DFT results

crystal, symmetry, theory, formation energy [eV per atom]
Hg1 Sn1 Sr1, "P63mc, No. 186", PET-OMat-S (machine-learned potential), -0.56